Computed values

Q: What does DFT (r2SCAN) give for La2Cu2SbP in P-6m2, #187?
A: The resistivity from phonons at 300 K (in the basal plane) is 93.61 μΩ cm, the resistivity from phonons at 300 K (along c) is 250.2 μΩ cm, the electron-phonon coupling constant λ is 0.882 and the electrons' mean free path at 300 K is 1.662 nm.

Q: What does DFT (r2SCAN) give for Hf2InN in P63/mmc, #194?
A: The resistivity from phonons at 300 K (in the basal plane) is 22.18 μΩ cm, the resistivity from phonons at 300 K (along c) is 28.27 μΩ cm, the electron-phonon coupling constant λ is 0.369 and the electrons' mean free path at 300 K is 7.602 nm.